According to AM05, orthorhombic TiMnCu₂S₄ (Fmm2, No. 42) has a magnetization M of 0.0 μB/atom.